First-principles data

Hf2ZnSi in P21/m | BEEF-vdW | density of states within about 0.2 eV of the Fermi energy: 0.546 states/eV per atom
Y2Fe3Al in P63/mmc, (10-10) surface, 4.5 Å film | vdW-DF2 | electron work function: 3.37 eV
In4HfSn2O12 in P1 | MVS | onset of the high-absorption region (α ≥ 10/μm): 4.373 eV | R at 589 nm: 11.41 % | refractive index at 589 nm: 2.020 | optical extinction coefficient at a wavelength of 589 nm: 0.000 | refractive index at 193 nm: 2.216 | optical extinction coefficient at a wavelength of 193 nm: 0.532
Mo$_{4}$Nb$_{5}$(110) surface in #139, 13.6 Å thick film | GGA-PBEsol | electron work function: 4.56 eV
BaInAs in Pnma | r²SCAN | unit-cell parameter a: 7.944 angstrom | lattice parameter b: 5.066 angstrom | lattice parameter c: 9.619 angstrom | ρ$_{calc}$: 5.612 g/cm^3 | mean NN distance: 2.896 angstrom | closest atom–atom distance: 2.707 angstrom
HgBa$_{2}$Sb$_{2}$ in #36 | GGA-PBEsol | Voigt–Reuss–Hill shear modulus: 16.74 GPa | Young's modulus (Voigt–Reuss–Hill average): 42.89 GPa | polycrystalline Poisson's ratio ν (Hill average): 0.281 | longitudinal wave velocity of the polycrystalline aggregate: 2.897 km s⁻¹ | isotropic aggregate V$_{S}$: 1.599 km s⁻¹ | elastic Debye temperature θ$_{D}$: 160.0 K
CoIr$_{3}$(11-20) surface in #187, 4.0 Å thick film | optB88-vdW | total magnetic moment per atom: 0.51 Bohr magnetons per atom
Al$_{5}$PAsSb$_{3}$ in #160, substitutional Si on the Al site (Si$_{\mathrm{Al}}$) (next to 3 P and 1 Sb), 1-in-20 replacement | HISS | calculated energy gap between occupied and unoccupied states: 0.000 eV